Computed values

[PBE0-D3(BJ)] the gas-phase reaction [Sb(OiPr)3]2 → 2 Sb(OiPr)3 (remark: not checked against measurements): dissociation enthalpy at 298 K = 60.0 kJ/mol, reaction entropy at 298 K and 1 bar = 220 J/(mol K)
[ωB97M-V//PBE0-D3(BJ)] gas-phase reaction Mo2O4I4 → 2 MoO2I2 (remark: not checked against measurements): dissociation enthalpy at 298 K = 25.7 kJ/mol
[r2SCAN-D4//PBE0-D3(BJ)] gas-phase reaction [TiI4]2 → 2 TiI4 (remark: not checked against measurements; the dimer is a loose pair): dissociation enthalpy at 298 K = 11.9 kJ/mol
[CCSD(T)//PBE0-D3(BJ)] gas-phase reaction [Sn(NMe2)2]2 → 2 Sn(NMe2)2 (remark: not checked against measurements): dissociation enthalpy at 298 K = 140.2 kJ/mol
[ωB97M(2)//PBE0-D3(BJ)] gas-phase reaction [HfEt4]2 → 2 HfEt4 (remark: not checked against measurements): dissociation enthalpy at 298 K = 80.6 kJ/mol
[PBE0-D3(BJ)] gas-phase reaction [Sn(OMe)2]2 → 2 Sn(OMe)2 (remark: not checked against measurements): dissociation enthalpy at 298 K = 159.5 kJ/mol, reaction entropy at 298 K and 1 bar = 191 J/(mol K)
[r2SCAN-D4//PBE0-D3(BJ)] gas-phase reaction [Mg(OiPr)2]2 → 2 Mg(OiPr)2 (remark: not checked against measurements): dissociation enthalpy at 298 K = 296.5 kJ/mol
[r2SCAN-D4//PBE0-D3(BJ)] gas-phase reaction [BiCl3]2 → 2 BiCl3 (remark: not checked against measurements): dissociation enthalpy at 298 K = 44.3 kJ/mol
[ωB97M(2)//PBE0-D3(BJ)] gas-phase reaction [ZnClI]2 → 2 ZnClI (remark: not checked against measurements): dissociation enthalpy at 298 K = 89.4 kJ/mol
[r2SCAN-D4//PBE0-D3(BJ)] gas-phase reaction [AlH2(NEt2)]2 → 2 AlH2(NEt2) (remark: not checked against measurements): dissociation enthalpy at 298 K = 235.3 kJ/mol
[ωB97M-V//PBE0-D3(BJ)] gas-phase reaction [MoCl5]2 → 2 MoCl5 (remark: not checked against measurements; a ground state's spin is unsure): dissociation enthalpy at 298 K = 53.0 kJ/mol, Gibbs energy of reaction at 298 K and 1 bar = -5 kJ/mol, Gibbs energy of reaction at 500 K and 1 bar = -46 kJ/mol, Gibbs energy of reaction at 700 K and 1 bar = -86 kJ/mol
[r2SCAN-D4//PBE0-D3(BJ)] gas-phase reaction [GaMe2F]2 → 2 GaMe2F: dissociation enthalpy at 298 K = 164.3 kJ/mol